Computed values

formula, method, remark, energy of dissociation at 0 K [eV]
the gas-phase dissociation GeCl2Br2⁺ → GeClBr2 + Cl⁺, ωB97M-V//ωB97X-D3(BJ), not checked against measurements, 6.16